First-principles data

Q: What does MACE-MPA-0 (machine-learned potential) give for tetragonal BaFe2TiO6 (P4/mmm)?
A: The atomic volume is 11.9 A^3/atom.

Q: What does PBE give for monoclinic CaMnTe2 (C2/m) (-2.25% strain along the [010] axis, no transverse cell relaxation)?
A: The mean nearest-neighbour distance is 2.959 angstrom, the shortest Mn nearest-neighbour distance is 2.897 angstrom and the first-shell Mn bond distance (max.) is 2.972 angstrom.

Q: What does r²SCAN give for monoclinic TiWO5 (Pm)?
A: The heat of formation is -2.64 eV per atom.

Q: What does PBE give for rhombohedral NaBiSe2 (R-3m)?
A: The atomic volume is 27.6 A^3/atom.

Task: estimate the PBE result for trigonal TiSiC2 (P3m1).
Answer: atomic volume 11.8 A^3/atom

Task: estimate the PBE result for HfVO4 (P21) (spins alternating (010) planes).
Answer: atomic volume 10.5 A^3/atom

Task: estimate the PET-OMat-S (machine-learned potential) result for rhombohedral Hg2AsBr (R3m).
Answer: heat of formation -0.18 eV per atom

Task: estimate the PBE result for Al (Fm-3m).
Answer: mean density of states in a window of roughly ±0.2 eV centred on EF 0.396 states/eV per atom and ⟨vF⟩ 15.07 10⁵ m/s

Task: estimate the PBEsol result for rhombohedral Fe2InO4 (R-3m) (under biaxial strain of +3% in the (0001) plane).
Answer: atomic volume 12.2 A^3/atom

Task: estimate the PBEsol result for tetragonal Li4NH (I41/a).
Answer: electron band mass 0.47 m₀

Q: What does GW (G₀W₀@PBEsol) give for tetragonal YOCl (P4/nmm) (under biaxial strain of -1.5% in the (001) plane)?
A: The calculated band gap is 6.57 eV.

Task: estimate the PW91 result for cubic TiTaRu2 (Fm-3m).
Answer: calculated band gap 0.00 eV

Task: estimate the PBEsol result for monoclinic Ga6SbBi5 (Cm).
Answer: heat of formation 0.00 eV per atom

Q: What does PET-OMat-S (machine-learned potential) give for rhombohedral HgMgSe2 (R3m)?
A: The total energy with respect to the P3m1 structure is 4.70 meV atom⁻¹.

Task: estimate the PBE0 result for cubic MgZnSc4O8 (F-43m) (-2.4% uniaxial deformation along [001]).
Answer: calculated direct band gap 6.100 eV

Q: What does PBE give for orthorhombic CaCdSSe (Pmm2)?
A: The harmonic average of the effective mass of holes over crystal directions is 2.148 m₀, the Voigt–Reuss–Hill shear modulus is 8.48 GPa, the VRH-averaged elastic modulus E is 23.82 GPa, the ν (Hill average) is 0.404 and the longitudinal sound velocity vl (polycrystalline) is 3.841 km s⁻¹.